First-principles data

When ScSbO4 in I4_1/a is calculated with r2SCAN (remark: without LO-TO splitting), the maximum zone-center phonon frequency (no LO-TO splitting) is 753 cm-1.

When rock salt scandium(III) nitride (biaxial ε_∥ = -3%, (110) plane) is calculated with PET-OMat-S (machine-learned potential), the lowest zone-center optical phonon frequency (negative if imaginary) is 278.7 cm-1.

When vanadium ruthenium silicide (VRu2Si) in P4/mmm is calculated with LDA, the elastic stiffness constant C13 is 225.1 GPa, the elastic stiffness constant C33 is 424.8 GPa, the elastic stiffness constant C44 is 141.1 GPa, the isotropic Poisson ratio (VRH) is 0.301, the polycrystalline longitudinal sound velocity is 7.108 km/s and the transverse elastic wave velocity in the polycrystal is 3.790 km/s.

We ran SevenNet-l3i5 (machine-learned potential) on V3HfCN3 in Amm2 and found that its lowest zone-center optical phonon frequency (negative if imaginary) is 64.98 cm-1.

When Ba3S2Se in P-3m1 is calculated with PET-OMat-S (machine-learned potential), the elastic stiffness constant C44 is 29.15 GPa, the isotropic Poisson ratio (VRH) is 0.257, the polycrystalline longitudinal sound velocity is 3.987 km/s, the transverse elastic wave velocity in the polycrystal is 2.282 km/s and the Debye temperature from elastic constants is 231.1 K.

When strontium zinc silicide (SrZnSi3) in I4mm is calculated with OFR2, the atomic volume is 19.1 Å³ per atom.

We ran PBEsol on HSE06 bands + SOC on YSc2GaN4 in Cmmm (-1.6% biaxial strain in the (001) plane) and found that its mean mobility of electrons over crystal directions at 300 K is 535.0 cm² V⁻¹ s⁻¹, its directionally averaged electron mobility in the plane of the applied strain at T = 300 K is 463.7 cm² V⁻¹ s⁻¹, its electron mobility perpendicular to the strained plane at 300 K is 677.6 cm² V⁻¹ s⁻¹, its isotropically averaged hole mobility (T = 300 K) is 283.3 cm² V⁻¹ s⁻¹, its μ_h (strain-plane average, 300 K) is 332.0 cm² V⁻¹ s⁻¹ and its p-type carrier mobility at 300 K, perpendicular to the plane of applied strain is 186.1 cm² V⁻¹ s⁻¹.

When barium tin germanide (Ba2SnGe) in C2 is calculated with HISS, the average DOS within approximately ±0.4 eV of the Fermi level is 0.285 states/eV per atom.